When Ti20Ge9Sb3 (space group Pm) is calculated with r2SCAN, the net magnetic moment μ is 0.0 μB per atom.
We ran r2SCAN on Re<sub>2</sub>WZrN<sub>6</sub> (space group R3, rhombohedral) (remark: without scattering by electrons; metallic, and in good metals electrons carry most of the heat; the lattice part leaves out scattering by electrons, so may be too high) and found that its aa component of the lattice thermal conductivity tensor at 300 K (BTE with r2SCAN force constants) is 2.19 W/(m K), its phonon thermal conductivity along b at 300 K from r²SCAN Boltzmann transport calculations is 2.19 W/(m K), its κ<sub>L</sub> along c at 300 K (r2SCAN-BTE) is 2.73 W/(m K), its mean κ<sub>lat</sub> at 300 K with no phonon–isotope scattering (r2SCAN phonon BTE) is 2.37 W/(m K) and its lattice thermal conductivity along the most conductive direction at 300 K (BTE, r2SCAN) is 2.73 W/(m K).
When a (051) slab of Al<sub>2</sub>Pt<sub>3</sub>NbTi<sub>2</sub>Ge (space group Imm2, orthorhombic) is calculated with r2SCAN, the specific surface energy is 1.9 J/m2.
When Fe<sub>2</sub>ZnO<sub>3</sub> (space group F222, orthorhombic) is calculated with r2SCAN+U, the net magnetic moment μ is 0.0 μB per atom.
We ran r2SCAN on beryllium telluride (space group F-43m, cubic) (temperature: 300) and found that its κ<sub>L</sub> along c at 300 K (r2SCAN-BTE) is 77.73 W/(m K) and its r2SCAN isotope effect P = (κ<sub>pure</sub> − κ<sub>nat</sub>)/κ<sub>nat</sub> on the lattice thermal conductivity at 300 K is 98.0 %.
We ran r2SCAN+rVV10 on Zn<sub>2</sub>SrSb<sub>2</sub> (space group P-3m1, trigonal) and found that its incompressibility is 50 GPa.
We ran HSE06, with r2SCAN's spin-orbit correction on In<sub>3</sub>As<sub>2</sub>P (space group Cmc2<sub>1</sub>, orthorhombic) (wavelength: 850, thickness: 1500, diameter: 30, bias: 3, gap: HSE06, bands: hse06) and found that its theoretical photodiode band gap is 0.73 eV.
When NiAs-type VTe (space group P63/mmc) is calculated with r2SCAN, the enthalpy of formation is -0.6 eV atom⁻¹.
When In<sub>5</sub>Lu<sub>5</sub>Te<sub>8</sub>Se<sub>2</sub> (space group R-3m, rhombohedral) is calculated with r2SCAN (remark: without spin-orbit coupling), the theoretical band gap is 0.1 eV.
When ScAgTeSe (space group P3m1, trigonal) is calculated with HSE06, the theoretical smallest valence-to-conduction band separation at the same k-point is 1.84 eV.
When Y<sub>3</sub>NaSe<sub>4</sub> (space group I4/mmm, tetragonal) is calculated with HSE06, the theoretical band gap is 0.0 eV.
When ZrHfSr<sub>2</sub>Se<sub>2</sub>S<sub>4</sub> (space group P2<sub>1</sub>/m, monoclinic) is calculated with r2SCANh, the enthalpy of formation is -2.0 eV atom⁻¹.
When Al<sub>4</sub>As<sub>2</sub>S<sub>3</sub> (space group Cmc2<sub>1</sub>, orthorhombic) (wavelength: 266, thickness: 1200, diameter: 40, bias: 3, gap: HSE06, bands: semilocal) is calculated with AMSET (on r2SCAN's bands), the μ<sub>n</sub> (photodiode) is 121.5 cm²/(V s) and the mobility μ<sub>p</sub> of holes in the photodiode material is 33.0 cm²/(V s).
We ran Meep, on r2SCAN on W<sub>3</sub>TaC<sub>4</sub> (space group P-6m2, hexagonal) and found that its WGP extinction ratio at 365 nm is 48.7 dB and its wire-grid transmittance T at λ = 365 nm is 57 %.
When IrW<sub>2</sub>B<sub>2</sub> (space group Pnnm, orthorhombic) is calculated with r2SCAN, the shear elastic modulus is 164 GPa and the Young's modulus (Y) is 426 GPa.
When Rh<sub>2</sub>BaB<sub>2</sub> (space group I4/mmm, tetragonal) is calculated with r2SCAN, the enthalpy of formation is -0.6 eV atom⁻¹.
We ran r2SCAN+D4 on mitrofanovite Pt3Te4 (space group R-3m) and found that its mass per unit volume is 10.92 g cm⁻³, its ΔE vs. competing phases is -6 meV atom⁻¹ and its DOS at E<sub>F</sub> is 0.29 per eV per atom.
When chalcopyrite ZnSiSb<sub>2</sub> (temperature: 600, bands: hse06, carriers: electrons, doping: 19) is calculated with AMSET without the carriers' screening of phonons (r2SCAN's bands fitted to HSE06's, with spin-orbit coupling), the 1/τ<sub>POP</sub> (electrons, pure crystal, 600 K) is 8.7 per ps and the Seebeck coefficient calculated with AMSET at 600 K and an electron concentration of 10¹⁹ cm⁻³ is -387 μV/K.
When RbCs<sub>2</sub>H<sub>3</sub> (space group P-3m1, trigonal) is calculated with r2SCAN, the enthalpy of formation is -0.3 eV atom⁻¹.
We ran r2SCAN+rVV10 on a (010) slab of sulphur tetrafluoride (space group Fdd2, orthorhombic) and found that its specific surface energy is 0.1 J/m2.
We ran r2SCAN with independent particles and HSE06's gap, at 589 nm on Tl4CdNb2O8 (space group P-1) and found that its birefringence at 589 nm (if below the direct band gap) is 0.027 and its refractive index n at 589 nm (below the direct band gap) is 2.18.
When BiSbSeS3 (space group C2/m) is calculated with r2SCAN+rVV10, the shear elastic modulus is 16 GPa and the Young's modulus (Y) is 41 GPa.
We ran r2SCAN, intrinsic part, bands filled at 300 K on BiTlSb (space group Imm2, orthorhombic) and found that its spin Hall conductivity (r2SCAN) is 255 ħ/e S/cm and its r²SCAN intrinsic SHC for a spin current polarized along its flow direction is 201 ħ/e S/cm.
We ran r2SCAN on TaAu<sub>2</sub>CuSe<sub>4</sub> (space group P-42m, tetragonal) and found that its V/N is 26 A^3/atom.
We ran r2SCAN on SnNd2S4(211) (space group I-42d) and found that its specific surface energy is 0.6 J/m2.
We ran r2SCAN on WSiO5 (space group Pnma) and found that its net magnetic moment μ is 0.0 μB per atom.
We ran r2SCAN on a (100) slab of Al<sub>2</sub>Nb<sub>2</sub>ZrHf<sub>3</sub> (space group Pmmm, orthorhombic) and found that its specific surface energy is 1.9 J/m2.
When Ta<sub>2</sub>ZrS<sub>6</sub> (space group P-31m, trigonal) is calculated with r2SCAN+rVV10, the spin polarization P of the electric current (P < 0 for minority spin) is 0.00 %, the root-mean-square Fermi speed ⟨v_F²⟩^(1/2) is 4.83 10⁵ m/s, the smallest principal value of the plasma frequency tensor is 1.29 eV, the electron mean free path–resistivity product λρ_0 is 19.5 10⁻¹⁶ Ω m², the best-axis resistivity scaling figure of merit ρ<sub>0</sub> × λ is 13.7 10⁻¹⁶ Ω m² and the ρ × λ (worst-case axis) is 135.9 10⁻¹⁶ Ω m².
We ran HSE06 on WCs<sub>3</sub>O<sub>3</sub>N (space group P2<sub>1</sub>2<sub>1</sub>2<sub>1</sub>, orthorhombic) and found that its theoretical smallest valence-to-conduction band separation at the same k-point is 4.34 eV.
When Co<sub>2</sub>Cr<sub>3</sub>SiN (space group Fd-3m, cubic) is calculated with r2SCAN, the mass per unit volume is 7.07 g cm⁻³, the ΔE vs. competing phases is 66 meV atom⁻¹, the atomization energy per atom is 4.56 eV atom⁻¹ and the DOS at E<sub>F</sub> is 0.28 per eV per atom.
When TaTiO<sub>4</sub> (space group I4<sub>1</sub>md, tetragonal) is calculated with r2SCAN+U, the incompressibility is 225 GPa.
When HfAl<sub>2</sub>MgN<sub>4</sub> (space group Pc, monoclinic) is calculated with HSEsol, the net magnetic moment μ is 0.0 μB per atom.